DFT results

1. AlB5N6 (C2): DFT-HSE06 theoretical smallest direct gap 5.031 eV
2. Cu1 Sb1 Sn1 (P3m1), point defect Snᵢ×, 27-atom host supercell: r²SCAN+SOC density of states within about 0.4 eV of the Fermi level 0.425 states/eV per atom
3. In3 Sc12 Zn1 (P4/mmm), point defect Sn_In (site 2 of 2), on 1 of 6 sublattice sites: PET-OMat-S (machine-learned potential) substitution energy -0.6 eV
4. Mn1 Ni6 Zn1 (P4/mmm), point defect V_Ni× (site 2 of 2), 32-atom host supercell: HLE17 density of states within about 0.4 eV of the Fermi level 0.769 states/eV per atom, spin polarisation near the Fermi level -56.79 %, net spin moment of the cell 24.92 μB, largest spin moment on one atom 4.004 μB